Simulation summary

At the transition-state theory on r²SCAN+rVV10 level, the reaction O-H* + Si2Cl6 → O-Si(SiCl3)Cl2* + HCl at a full inhibitor layer of (dimethylamino)trimethylsilane (bound by SiMe3(NMe2) + H* → SiC3H9* + C2H7N; 2.8 per nm²) on amorphous SiO2 with 4.1 OH per nm² (1.45 nm² cell, gas at 10 Pa) (remark: not checked against measurements; one patch of a glass that a learned potential made; the slab has a lower form; with estimated vibrations) shows a log10 of the site-normalized net reaction rate in s⁻¹ at 250 °C, with competing channels neglected of -20.9, a log10 of the site-normalized net reaction rate in s⁻¹ at 400 °C, with competing channels neglected of -16.6 and a log10 of the site-normalized net reaction rate in s⁻¹ at 550 °C, with competing channels neglected of -13.8.